Calculated properties

When C_i at the asymmetric Σ27 GB of fcc Rh, (1 -4 1)/(-11 -4 5), θ = 35.4° (rank 117 among 129 sites, lowest MLIP energy first, solute density 1.09 nm⁻²) is calculated with PBEsol + Landauer transport (remark: the same calculation in r2SCAN missed its lab check on pure metals' clean boundaries), the specific resistance added to the clean boundary's is 0.037 fΩ m², the specific resistance is 0.493 fΩ m², the mean electron reflection probability (incident from the (1 -4 1) grain) is 53.7 %, the mean electron reflection probability (incident from the (-11 -4 5) grain) is 53.3 % and the Landauer conductance per area is 1.086 ×10¹⁵ S/m².

We ran PBEsol + Landauer transport on P_Al at the Σ5(310)[001] STGB in NiAl (CsCl structure) (segregant areal density 3.86 nm^-2) (remark: the same calculation in r2SCAN missed its lab check on pure metals' clean boundaries; the solute changed the boundary's structure; may not be converged) and found that its specific resistance added to the clean boundary's is 0.375 fΩ m², its specific resistance is 0.931 fΩ m², its mean electron reflection probability is 48.3 % and its Landauer conductance per area is 0.5194 ×10¹⁵ S/m².

We ran r2SCAN + Landauer transport on H at the asymmetric 70° grain boundary (10 -6 -4 1)/(8 -6 -2 -9) in hcp Ru (lowest arrangement found, 3.97 solute atoms per nm²) (remark: this method missed its lab check on pure metals' clean boundaries) and found that its specific resistance added to the clean boundary's is 0.001 fΩ m², its specific resistance is 0.761 fΩ m², its mean electron reflection probability (incident from the (10 -6 -4 1) grain) is 51.7 %, its mean electron reflection probability (incident from the (8 -6 -2 -9) grain) is 57.5 % and its Landauer conductance per area is 0.7170 ×10¹⁵ S/m².

We ran LDA + Landauer transport on Co at the Σ27 (115)[1-10] symmetric tilt grain boundary in fcc Cu (substituting for Cu, 3.01 solute atoms per nm²) (remark: the same calculation in r2SCAN missed its lab check on pure metals' clean boundaries; may depend on the cell's size; the solute hardly binds there; the solute's site lies off the boundary plane; the functionals differ widely on the added resistance; what a magnetic solute adds depends strongly on the functional; may not be converged; the boundary changed form in its last relaxation) and found that its specific resistance added to the clean boundary's is 0.123 fΩ m², its specific resistance is 0.242 fΩ m², its mean electron reflection probability is 21.5 % and its Landauer conductance per area is 0.8897 ×10¹⁵ S/m².

When the bcc Mo Σ9 (114)[1-10] symmetrical tilt grain boundary containing O (interstitial segregant, 2.37 atoms/nm² of boundary) is calculated with LAK + Landauer transport (remark: the same calculation in r2SCAN missed its lab check on pure metals' clean boundaries; may not be converged), the specific resistance added to the clean boundary's is 0.101 fΩ m², the specific resistance is 1.06 fΩ m², the mean electron reflection probability is 55.6 % and the Landauer conductance per area is 0.5259 ×10¹⁵ S/m².